Calculated properties

LAK gives monoclinic AlInGaBSb₃As (Pm) (remark: doubtful: it includes the strain energy of another functional's geometry) a formation energy of 0.02 eV/atom.
DFT (PBEsol) predicts that tetragonal Rb₂Mg₂AsSb (P4mm) has an elastic constant C13 of 13.55 GPa, an elastic constant C33 of 33.17 GPa, an elastic constant C44 of 10.95 GPa, a Poisson's ratio (Hill average) of 0.231, a longitudinal speed of sound in a polycrystal of 3.439 km/s and a transverse speed of sound in a polycrystal of 2.035 km/s.